First-principles data

| formula | space group | theory | volume per atom [Å3/atom] |
|---|---|---|---|
| Pt2InSn | Pmmn | r²SCAN | 20.3 |